Calculated properties

- ZrCl4 on bare tetragonal rutile TiO2(110), adsorbed without dissociation, 0.87/nm²: r²SCAN+rVV10 (remark: not checked against measurements; depends on the slab's thickness; at best metastable, as a reacted form is lower in r2SCAN+rVV10) adsorption energy E_ads (negative = exothermic) -2.27 eV
- atomic Cl adsorbed on Si-terminated CoSi2(111): optB88-vdW//rev-vdW-DF2 (remark: the same calculation in rev-vdW-DF2 missed its lab check) E_ads (negative if bound) -3.16 eV, E_f (vs. HCl(g), H2(g)) -0.96 eV
- PhSH adsorbed on Co(0001), with a full layer of H in fcc hollows, adsorbed without dissociation, 1.19/nm²: vdW-DF2 (remark: not checked against measurements) adsorption energy E_ads (negative = exothermic) -0.56 eV
- MoO2Cl2 adsorbed on bare α-MoO3(010), coverage 0.77 per nm², intact: r²SCAN+rVV10 (remark: not checked against measurements) adsorption energy E_ads (negative = exothermic) -0.52 eV
- aniline adsorbed on fluorinated monoclinic HfO2(-111), with 18.3 F per nm², coverage 0.76 per nm², intact: RPA+rSE@PBEsol//r²SCAN+rVV10 (remark: not checked against measurements; the surface is metastable, as it has a lower form; a bond of the surface opens) adsorption energy E_ads (negative = exothermic) -1.47 eV
- α-cristobalite SiO2(101) (4.9 single silanols per nm²) with adsorbed HNCO, adsorbed without dissociation, 0.61/nm²: rev-vdW-DF2//r²SCAN+rVV10 (remark: the same calculation in r2SCAN+rVV10 missed its lab check; at best metastable, as a reacted form is lower in r2SCAN+rVV10) adsorption energy E_ads (negative = exothermic) -0.52 eV
- N2O on the pristine bixbyite In2O3 (111) surface, adsorbed without dissociation, 0.56/nm²: ωB97M-V//r²SCAN+rVV10 adsorption energy E_ads (negative = exothermic) -0.54 eV
- SiMe3(NHSiMe3) adsorbed on hydroxylated rutile SnO2(110), with 4.7 terminal OH and 4.7 bridging OH per nm², adsorbed without dissociation, 0.78/nm²: HSE06-D3//r²SCAN+rVV10 (remark: not checked against measurements; depends on the slab's thickness) adsorption energy E_ads (negative = exothermic) -0.90 eV
- AlEt3 adsorbed on Ge(100)-(2×1), with one H on each dimer atom, coverage 0.78 per nm², intact: rev-vdW-DF2//r²SCAN+rVV10 (remark: not checked against measurements; counts from the monomer, though the vapour can be largely dimers) adsorption energy E_ads (negative = exothermic) -0.68 eV
- HF adsorbate on a hydroxylated Y2O3(111) surface (bixbyite structure) with a bridging OH coverage of 3.1 per nm², adsorbed without dissociation, 0.52/nm²: RPBE-D3//r²SCAN+rVV10 (remark: not checked against measurements; at best metastable, as a reacted form is lower in r2SCAN+rVV10; a bond of the surface opens) adsorption energy E_ads (negative = exothermic) -0.51 eV
- HNEt2 adsorbed on bare W(110), coverage 0.88 per nm², intact: r²SCAN+rVV10 (remark: this method missed its lab check) adsorption energy E_ads (negative = exothermic) -1.60 eV
- SiHCl3 adsorbed on fluorinated α-Al2O3(0001), with 15.3 bridging F per nm², coverage 0.73 per nm², intact: r²SCAN+rVV10 (remark: not checked against measurements) adsorption energy E_ads (negative = exothermic) -0.32 eV